First-principles data

DFT (r2SCAN) predicts that rhombohedral bismuth gallium oxide (BiGaO₃) (space group R3c) has a formation energy from the elements of -1.64 eV/atom. DFT (r2SCAN) predicts that orthorhombic Ti₁₈Nb₁₂B₃₆N (space group Amm2) (spin polarization neglected) has a formation energy from the elements of -0.92 eV/atom. DFT (r2SCAN) gives trigonal thallium gallium aluminum oxide (TlGa₃₂Al₁₅O₇₂) (space group P3) a formation energy from the elements of -2.41 eV/atom. r2SCAN+rVV10 predicts that cubic In₃₂SiP₃₁ (space group P4̄3m) has a formation energy from the elements of -0.32 eV/atom. hybrid DFT (HSE06) predicts that monoclinic Ga₂TeS₂ (space group Cc) has a formation energy from the elements of -0.61 eV/atom. r2SCAN+rVV10 gives monoclinic aluminum tin oxide (Al₂SnO₅) (space group C2/c) a formation energy from the elements of -2.44 eV/atom. DFT (r2SCAN) predicts that hexagonal scandium nickel germanide (ScNi₃Ge₂) (space group P6₃/mmc) has a formation energy from the elements of -0.54 eV/atom. DFT (r2SCAN) predicts that triclinic zinc beryllium rhenium sulfide (Zn₇Be₈ReS₁₆) (space group P1) has a formation energy from the elements of -0.91 eV/atom. hybrid DFT (HSE06) predicts that orthorhombic CaMg₂₈FeCr₂O₃₂ (space group Fmmm) has a formation energy from the elements of -2.68 eV/atom. DFT (r2SCAN) predicts that K4SnO4 (space group P-1) has a formation energy from the elements of -1.68 eV/atom. DFT (r2SCAN) gives FeZn (space group P4/mmm) a formation energy from the elements of -0.01 eV/atom. DFT (r2SCAN) predicts that orthorhombic Fe-Pt-Ga compound Fe₅Pt₆Ga (space group Immm) has a formation energy from the elements of -0.40 eV/atom. DFT (r2SCAN) gives trigonal Tb-Cd compound Tb₂Cd₇ (space group P3̄m1) a formation energy from the elements of -0.26 eV/atom. DFT (r2SCAN) predicts that BaRh5P2 (space group Immm) has a formation energy from the elements of -0.73 eV/atom. DFT (PBEsol) predicts that orthorhombic palladium boride (Pd₂B) (space group Pnnm) has a formation energy from the elements of -0.30 eV/atom. r2SCAN+U gives alpha-V₂O₅ a formation energy from the elements of -2.29 eV/atom. When it is measured, the formation enthalpy is -373 kcal/mol (298 K).